Calculated properties

compound & case & theory & remark & result \\
\hline
amorphous In$_2$O$_3$ (a-In$_2$O$_3$) & O atom (bonded to 4 In; 3.74 Å from the defect) at an O vacancy (charge +2; the missing O was bonded to 4 In; nearest metals In at 2.0 Å, In at 2.4 Å, In at 2.5 Å, In at 2.7 Å and In at 3.2 Å) & DFT (r2SCAN) & such values missed their lab check; a learned potential made the glass; includes a lasting rearrangement of the glass & quadrupole coupling C_Q of ¹⁷O 5.23 MHz; field-gradient asymmetry η 0.12 \\
amorphous InGaZnO$_4$ (a-InGaZnO$_4$) & O atom (bonded to 2 Ga and 1 Zn; to 2 Ga and 2 Zn without the defect; 2.70 Å from the defect) at an O vacancy holding one H (charge +1; as H on metal; the missing O was bonded to 1 In and 2 Ga; nearest metals Ga at 1.9 Å, Ga at 2.1 Å, In at 2.3 Å, Zn at 2.8 Å and Zn at 3.1 Å) & LAK on r2SCAN geometries & such values missed their lab check; a learned potential made the glass; includes a lasting rearrangement of the glass & quadrupole coupling C_Q of ¹⁷O 4.20 MHz \\
amorphous multicomponent oxide with In, Ga and Zn cations in a mole ratio of 2:1:1 & O atom (bonded to 1 In, 1 Ga and 1 Zn; 3.68 Å from the defect) at an O vacancy holding two H (charge +2; as one H on metal and a hydroxyl; the missing O was bonded to 1 In, 1 Ga and 2 Zn; nearest metals In at 1.8 Å, Zn at 2.0 Å, Zn at 2.2 Å, Ga at 2.4 Å and Zn at 3.6 Å) & LAK on r2SCAN geometries & such values missed their lab check; a learned potential made the glass & quadrupole coupling C_Q of ¹⁷O -3.90 MHz \\
non-crystalline In-Ga oxide of metal composition In:Ga = 3:1 & O atom (bonded to 2 In and 1 Ga; 2.44 Å from the defect) at an O vacancy holding two H (charge 0; as two H on metals; the missing O was bonded to 1 In and 2 Ga; nearest metals Ga at 1.8 Å, In at 2.2 Å, Ga at 2.5 Å, Ga at 2.9 Å and Ga at 3.5 Å) & DFT (r2SCAN) & such values missed their lab check; a learned potential made the glass & quadrupole coupling C_Q of ¹⁷O 4.49 MHz; field-gradient asymmetry η 0.80 \\
non-crystalline In-Zn oxide of metal composition In:Zn = 1:3 & O atom (bonded to 2 In and 2 Zn; 3.90 Å from the defect) at an O vacancy holding two H (charge 0; as two H on metals; the missing O was bonded to 1 In and 3 Zn; nearest metals Zn at 2.1 Å, Zn at 2.1 Å, Zn at 2.3 Å, In at 2.3 Å and Zn at 3.2 Å) & DFT (r2SCAN) & such values missed their lab check; a learned potential made the glass & quadrupole coupling C_Q of ¹⁷O -2.38 MHz; field-gradient asymmetry η 0.85 \\
amorphous Ga-Zn oxide (Ga:Zn = 1:2) & O atom (bonded to 1 Ga and 2 Zn at 1.86 to 1.93 Å), defect-free, quenched sample 2 & HSE06 on r2SCAN geometries & such values missed their lab check; a learned potential made the glass & quadrupole coupling C_Q of ¹⁷O 3.90 MHz \\
amorphous multicomponent oxide with In, Ga and Zn cations in a mole ratio of 2:1:3 & O atom (bonded to 3 In and 1 Zn at 2.07 to 2.37 Å), defect-free quenched configuration #2 & HSE06 on r2SCAN geometries & such values missed their lab check; a learned potential made the glass & quadrupole coupling C_Q of ¹⁷O 2.98 MHz \\
amorphous In-Ga-Zn oxide (In:Ga:Zn = 4:1:1) & O atom (bonded to 3 In and 1 Ga; 3.18 Å from the defect) at interstitial H (charge -1; as H on metal; nearest metals In at 1.9 Å, In at 2.1 Å, In at 2.9 Å, In at 3.0 Å and Zn at 3.4 Å) & HSE06 on r2SCAN geometries & such values missed their lab check; a learned potential made the glass; usually not the lowest form at this charge & quadrupole coupling C_Q of ¹⁷O 1.62 MHz \\
amorphous multicomponent oxide with In, Ga and Zn cations in a mole ratio of 4:2:3 & O atom (bonded to 2 Ga and 2 Zn; 2.99 Å from the defect) at an O vacancy holding one H (charge +1; as H on metal; the missing O was bonded to 1 In, 1 Ga and 2 Zn; nearest metals Zn at 1.9 Å, Zn at 2.0 Å, Ga at 2.9 Å, Ga at 3.0 Å and In at 3.7 Å) & HSE06 on r2SCAN geometries & such values missed their lab check; a learned potential made the glass; includes a lasting rearrangement of the glass; the sign means little, as η is near 1 & quadrupole coupling C_Q of ¹⁷O 2.67 MHz \\
non-crystalline Ga-Zn oxide of metal composition Ga:Zn = 1:1 & O atom (bonded to 2 Ga and 1 Zn; 2.86 Å from the defect) at an O vacancy holding one H (charge -1; as H on metal; the missing O was bonded to 2 Ga and 2 Zn; nearest metals Ga at 1.5 Å, Ga at 1.6 Å, Zn at 1.9 Å, Zn at 2.4 Å and Zn at 2.9 Å) & LAK on r2SCAN geometries & such values missed their lab check; a learned potential made the glass; metals trap two of the electrons, and in HSE06 such forms are almost never as stable as charge +1 & quadrupole coupling C_Q of ¹⁷O 4.28 MHz \\
amorphous multicomponent oxide with In, Ga and Zn cations in a mole ratio of 3:1:2 & O atom (bonded to 2 In and 1 Ga; 2.92 Å from the defect) at an O vacancy holding one H (charge +1; as H on metal; the missing O was bonded to 2 In, 1 Ga and 1 Zn; nearest metals Zn at 1.8 Å, In at 2.0 Å, In at 2.1 Å, Ga at 2.8 Å and Ga at 3.5 Å) & DFT (r2SCAN) & such values missed their lab check; a learned potential made the glass & quadrupole coupling C_Q of ¹⁷O 4.61 MHz; field-gradient asymmetry η 0.22 \\
amorphous multicomponent oxide with In, Ga and Zn cations in a mole ratio of 1:1:4 & O atom (bonded to 2 Ga and 2 Zn at 1.87 to 2.12 Å), defect-free quenched configuration #2 & HSE06 on r2SCAN geometries & such values missed their lab check; a learned potential made the glass & quadrupole coupling C_Q of ¹⁷O 2.97 MHz \\